Computed values

At the r²SCAN level, a normal In-O bond near the amorphous SiO$_{2}$/amorphous InGaZnO$_{4}$ interface (model 2) (0.4 Å into the amorphous SiO2 from interface 1, total charge 0, reaction: In-O + HF → In-F + H-O) (remark: one path at one site in one model; the bonds that change differ from those named; the end is hardly a minimum; not checked against measurements) shows a ΔE$_{FS}$ vs. neutral site + HF(g) of 1.04 eV.